Simulation summary

Crystal & Symmetry & Functional & Result \\
\hline
BaSrZrSnO6 & F-43m & r²SCAN & largest electrons' part of the Pockels coefficient 0.02 pm/V; refractive index 2.029 \\
Sr12Al14O33 & I-4 & r²SCAN & largest electrons' part of the Pockels coefficient 0.16 pm/V \\
Ag3PSe4 & I-42m & r2SCAN and r2SCAN+rVV10 & largest electrons' part of the Pockels coefficient 4.24 pm/V \\
AgBi2CuO2S2 & P-4m2 & r²SCAN & largest electrons' part of the Pockels coefficient 0.42 pm/V \\
Ba2SrTi3O9 & Cmm2 & r²SCAN & largest electrons' part of the Pockels coefficient 1.99 pm/V \\
NaLa(SO4)2·H2O & P3121 & r²SCAN & largest electrons' part of the Pockels coefficient 0.01 pm/V \\
KZnPO4 & Pna21 & r²SCAN & largest electrons' part of the Pockels coefficient 0.56 pm/V \\
Na4SrSi3O9 & R32 & r²SCAN & largest electrons' part of the Pockels coefficient 0.05 pm/V \\